compound	case	functional	remark	splitting energy into 3-atom + 2-atom adsorbed clusters [eV]
a 5-atom Mn cluster on bare Si(100), with buckled dimers (p(2×2))	lowest form found, unreacted with the surface	r2SCAN+rVV10	this method missed its lab check; an atom lies within the surface; includes a change of depth between the clusters; the flat form isn't level	0.56